{"formula": "MeSO3H adsorbed on dried amorphous SiO2, with strained, exposed Si and 1.4 free OH per nm²", "case": "coverage 0.69 per nm², intact", "xc": "r²SCAN+rVV10", "remark": "one small patch, and a learned potential made the glass; the surface is metastable, as it has a lower form; at best metastable, as a reacted form is lower in r2SCAN+rVV10", "shortest O_ads–Si_surf bond distance [Å]": 1.81, "r_min(H···O), hydrogen bond O–H···O with adsorbate as H donor [Å]": 1.70, "largest S-O bond length change upon adsorption [Å]": 0.073, "largest O-H bond length change upon adsorption [Å]": 0.038, "largest S-C bond length change upon adsorption [Å]": -0.010}
{"formula": "Ca7Ni4Sn13", "sg": "P4/m", "case": "r2SCAN structure", "xc": "PBEsol", "average Fermi velocity [×10⁵ m/s]": 3.84}
{"formula": "the reaction Zn(C2H5)2F* + RuOF3* → RuO(C2H5)F3* + Zn(C2H5)F* on Ru(0001)", "xc": "rev-vdW-DF2", "remark": "further bonds break past the saddle", "d_TS(Zn-C), breaking bond [Å]": 2.39, "C···Ru distance in the TS geometry (bond making) [Å]": 2.25, "imaginary frequency of the transition state (magnitude, rigid slab) [cm^-1]": 433, "net charge on the adsorbate at the saddle point (Bader partitioning) [e]": -1.71, "ΔZPE‡ (forward) [eV]": -0.06}
{"formula": "Au", "sg": "Fm-3m", "case": "glide on (111) with slip vector 1/6[11-2], beside an intrinsic fault, as in twinning", "xc": "r2SCAN", "slip vector magnitude [Å]": 1.684}
{"formula": "CoW3B3", "sg": "Cmcm", "case": "r2SCAN structure, axes a < b < c", "xc": "LAK", "Sharvin conductance per unit area through the (111) plane [×10¹⁵ S/m²]": 0.431}
{"formula": "F occupying the oxygen site in amorphous 1:2:1 In-Ga-Zn oxide", "case": "at an O site originally bonded to Ga at 1.85 Å, Ga at 1.86 Å, In at 2.22 Å, Fermi level at the conduction band minimum, against ½F2 and ½O2", "xc": "HSE06", "remark": "a learned potential made the glass; not checked against measurements; one site in one model", "E_form, charge state +1 [eV]": -0.75, "E_form, charge state -1 [eV]": 0.37}
{"formula": "monoclinic ZrO2", "sg": "P21/c", "case": "In on Zr's site, charge -1, no free-carrier scattering, 1e20 defects/cm³, 300 K, relaxation-time approximation", "xc": "HSE06 (partly with r²SCAN force constants) + T-matrix and Boltzmann transport", "remark": "the same calculation in r2SCAN missed its lab check on dopants that give free carriers; the defect's scattering is probably a little low; the host's anharmonic force constants fit less well than usual", "ν at 50% cumulative κ_L [THz]": 2.7, "phonon mean free path at 50% cumulative thermal conductivity [nm]": 31}
{"formula": "Si(001)-(2×1):H surface (termination intact outside the sites involved)", "case": "band of the umbrella of CH3 bonded to Ge (one mode per cell) at the reacting site after the step SiH3CH3(g) → SiH3* + CH3* (at neighbouring atoms of two dimers in one row (bare Ge and bare Ge)), 2.4 nm² cell", "xc": "rev-vdW-DF2", "remark": "not checked against measurements; the product may have lower forms", "out-of-plane IR intensity per cell [km/mol]": 1.0}
{"formula": "single F atom interacting with a free-standing graphene sheet with one C vacancy", "xc": "r²SCAN+rVV10", "remark": "r2SCAN+rVV10 missed the one such barrier measured", "energy at the translocation transition state referenced to the gas-phase atom [eV]": -1.69, "energy relative to ½ F2 (at the transition state for passing through) [eV]": -0.85}
{"formula": "amorphous InGaZnO4", "case": "O atom (of a hydroxyl; neighbours Zn at 2.00 Å (which has 4 O), In at 2.17 Å (5 O); H at 0.970 Å; 0.97 Å from the defect) at interstitial H (charge +1; as a hydroxyl; nearest metals Zn at 2.4 Å, Ga at 2.5 Å, In at 2.8 Å, In at 2.9 Å and Zn at 2.9 Å)", "xc": "LAK on r²SCAN geometries", "remark": "such values missed their lab check; a learned potential made the glass; includes a lasting rearrangement of the glass", "¹⁷O quadrupole coupling constant (C_Q) [MHz]": -5.92, "quadrupole asymmetry parameter η": 0.34}
{"formula": "Rh-on-Rh(111) thermal ALD (Rh(C5H4Et)(cod) → O2)", "case": "doses: 10 Pa for 2 s then 100 Pa for 10 s, with 5 s purges, cod: 1,5-cyclooctadiene", "xc": "a mean-field microkinetic model on RPBE//rev-vdW-DF2 (worse than guessing on published processes)", "remark": "this model missed its lab check; depends on steps whose barriers are unknown; the model has no sink for the precursor's carbon, so any that stays limits growth; etching; that may be false, as this functional puts deposition too far uphill; the outcome rests on a by-product's vapour pressure, which is very unsure; etching may be this functional's error", "net Rh gain per ALD cycle at a substrate temperature of 400 °C [atoms/nm²]": -1.5}
{"formula": "the second intermediate in the aqueous oxidation of the Ge-Si bond of Ge(SiH3)F2-SiH3 (a cluster model of SiGe) by peracetic acid", "case": "3 further explicit waters, etchant at 1 mol/L, multistep oxidation; at this point: with the bond broken and nothing in its place", "xc": "B3LYP-D4/C-PCM", "length of the Ge–Si bond to the leaving group [Å]": 3.109}
{"formula": "an antiparallel bilayer of PtS2 sliding from AbC AcB to AbC BaC stacking", "case": "under a vertical pressure of 4 GPa, sites lettered from the bottom, anions in capitals", "xc": "r²SCAN+rVV10", "remark": "not checked against measurements", "a (fixed at the monolayer value) [Å]": 3.527, "electrostatic potential step change (top − bottom, in vacuum) [mV]": -320.4, "out-of-plane 2D switchable polarisation (magnitude of ΔP_z/2) [pC/m]": 1.418, "interlayer sliding barrier [meV per unit cell]": 53.94, "barrier height per unit area along the sliding path [meV/Å²]": 5.006, "max. interlayer shear stress [MPa]": 1227}
{"formula": "Pca21-phase Hf0.5Zr0.5O2 doped with 3.12% Al and 3.12% Y (cation-site basis) and containing 1.56% compensating O vacancies (O-site basis)", "case": "stress-free, one quasi-random Hf15Zr15AlYO63 cell, single domain, axis 1 the long one and 3 along the polarization as counted from fluorite", "xc": "r2SCAN", "remark": "not checked against measurements", "piezo coefficient d33 [pm/V]": -1.8, "piezo coefficient d31 [pm/V]": -4.5, "piezo coefficient d32 [pm/V]": -2.0, "piezo coefficient d15 [pm/V]": -3.5, "piezo coefficient d24 [pm/V]": 9.3, "d33,f of a substrate-clamped film along the c axis [pm/V]": -3.56}
{"formula": "amorphous Al2O3 with 7.2 OH per nm²", "case": "Mg atom (bonded to 2 C, and to 4 O of the surface) of intact adsorbed MgCp2, coverage 0.90 per nm²", "xc": "r²SCAN ΔSCF on r²SCAN+rVV10 geometries", "remark": "not checked against measurements; one small patch, and a learned potential made the glass; the surface is metastable, as it has a lower form; partly dissociated, with a bond stretched by over 18%; a bond of the surface opens", "core-level Mg 2p3/2 binding-energy shift (relative to Mg bonded to 10 C in gaseous MgCp2) [eV]": -1.17, "initial-state part of the Mg 2p3/2 shift (relative to Mg bonded to 10 C in gaseous MgCp2) [eV]": -0.39, "final-state (screening) part of the Mg 2p3/2 shift (relative to Mg bonded to 10 C in gaseous MgCp2) [eV]": -0.78}
{"formula": "GaN", "sg": "P63mc", "case": "wurtzite structure, in tension along [2-1-10], other stresses relaxed", "xc": "r2SCAN", "strain perpendicular to both the pulling direction and [0001] at 27.5% axial extension [%]": -12.0}
{"formula": "an isolated pair of neutral Ga and Cd atoms", "case": "lowest electronic state found, head-on collision, by centre-of-mass energy", "xc": "scalar-relativistic MP2", "remark": "not checked against measurements", "distance of closest approach at 1 eV [Å]": 2.123, "distance of closest approach at 3 eV [Å]": 1.912, "distance of closest approach at 10 eV [Å]": 1.641, "distance of closest approach at 30 eV [Å]": 1.383, "distance of closest approach at 100 eV [Å]": 1.114, "distance of closest approach at 300 eV [Å]": 0.878}
{"formula": "missing oxygen atom in amorphous In-Zn oxide with an In-to-Zn atomic ratio of 1:1", "case": "162-atom sample no. 1", "xc": "HSE06", "remark": "a learned potential made the glass; not checked against measurements; corrected for the glass's own relaxation", "percolation barrier for migration, referenced to the deepest site, charge +2 [eV]": 1.19}
{"formula": "a-InGaZnO (In:Ga:Zn = 2:1:3)", "case": "In atom (bonded to 6 O at 2.06 to 2.34 Å), defect-free, quenched sample 1", "xc": "r2SCAN", "remark": "such values missed their lab check, which had only other elements; a learned potential made the glass", "¹¹⁵In quadrupolar coupling constant C_Q [MHz]": -155, "quadrupole asymmetry parameter η": 0.45}
{"formula": "the aqueous conversion of [Ta(SO4)(OH)3(H2O)2] (distorted octahedral, singlet, ligand bound by 1 sulfuryl O) to [Ta(SO4)(OH)3(H2O)] (octahedral, singlet, ligand bound by 2 sulfuryl O)", "case": "balanced by liquid water; ligand, in any protonation state: sulfate", "xc": "PBE0-D3(BJ)/SMD//B3LYP-D4 with no outer waters", "remark": "not checked against measurements", "ΔG°(25 °C) [kJ/mol]": 8.1}
{"formula": "the gas-phase dissociative ionization e⁻ + CoCl2 → CoCl⁺ + Cl + 2 e⁻", "xc": "r²SCAN-D4//ωB97X-D3(BJ)", "remark": "not checked against measurements", "thermochemical threshold at 0 K [eV]": 13.04}
{"formula": "bare Cu(111)", "case": "reaction [C4H9S]* + Si2Cl6 → Cl* + [C4H9S]Si(SiCl3)Cl2 at a full inhibitor layer of butanethiol (bound by BuSH → C4H9S* + ½ H2; 6.1 per nm²), less one molecule per cell,, 1.48 nm² cell", "xc": "rev-vdW-DF2//r²SCAN+rVV10", "remark": "not checked against measurements", "apparent activation energy relative to the separated reactants [eV]": 1.64, "barrier height measured from the adsorbed state [eV]": 2.18, "energy change of reaction from isolated reactants to adsorbed products [eV]": 0.16, "ΔE_rxn (separated reactants → separated products) [eV]": 0.42}
{"formula": "gaseous Sn(CH2SiMe3)Cl3", "case": "name: trichloro(trimethylsilylmethyl)tin", "xc": "binary-encounter-Bethe (BEB) theory on Hartree-Fock orbitals with an ωB97M-V threshold", "remark": "not checked against measurements", "σ_max (total electron-impact ionization) [Å²]": 25.9, "energy of the electron-impact ionisation cross-section maximum [eV]": 71}
{"formula": "a-HfO2 (6.7 OH/nm²)", "case": "HfI4 adsorbed on a full inhibitor layer of (dimethylamino)trimethylsilane (bound by SiMe3(NMe2) + H* → SiC3H9* + C2H7N; 2.5 per nm²), less one molecule per cell,, 1.19 nm² cell, gas at 10 Pa", "xc": "transition-state theory on r²SCAN+rVV10", "remark": "not checked against measurements; it binds more strongly between the inhibitors; one patch of a glass that a learned potential made; with estimated vibrations", "log₁₀ of the equilibrium fractional surface coverage of the undissociated molecule at 250 °C, reactions excluded": -2.6}